Simulation summary

Mg_n cluster (n = 2) adsorbed on a 1T-phase PtSe2 monolayer, lowest-energy structure found, unreacted with the surface
functional: rev-vdW-DF2
remark: the same calculation in r2SCAN+rVV10 missed its lab check
binding energy per atom against isolated adatoms (positive if bound): -0.02 eV
energy to detach one atom as an isolated adatom: -0.04 eV
energy per atom relative to the bulk metal: 0.59 eV
binding energy per atom against free atoms (positive if bound): 0.79 eV

Sb_6 cluster on the clean RuAl(110) surface, lowest-energy structure found, unreacted with the surface
functional: RPBE
remark: the same calculation in r2SCAN+rVV10 missed its lab check
binding energy per atom against isolated adatoms (positive if bound): 0.02 eV
energy to detach one atom as an isolated adatom: 0.01 eV
binding energy per atom against free atoms (positive if bound): 3.62 eV
energy to split into adsorbed clusters of 4 and 2 atoms: 0.02 eV
energy to split into adsorbed clusters of 3 and 3 atoms: 0.14 eV

a 2-atom W cluster on bare Ge(100), with buckled dimers (p(2×2)), lowest form found, including any reaction with the surface
functional: HSE06+D3(BJ)//r2SCAN+rVV10
remark: the same calculation in r2SCAN+rVV10 missed its lab check; may include a change of the surface itself; an atom lies within the surface; the lowest form lies wholly beneath the top layer; it reacts with the surface, and a lower structure may well be missing
binding energy per atom against isolated adatoms (positive if bound): 0.01 eV
binding energy per atom against free atoms (positive if bound): 6.24 eV

a 6-atom Nb cluster on a free monolayer of MoS2, with one top S in 16 missing, lowest form found, unreacted with the surface
functional: PBEsol
remark: the same calculation in r2SCAN+rVV10 missed its lab check; each separated part has a vacancy of its own; rests on an intact structure that is metastable against reacting with the surface
binding energy per atom against isolated adatoms (positive if bound): -0.22 eV
energy to detach one atom as an isolated adatom: 0.51 eV
energy to split into adsorbed clusters of 4 and 2 atoms: 0.34 eV
energy to split into adsorbed clusters of 3 and 3 atoms: 1.55 eV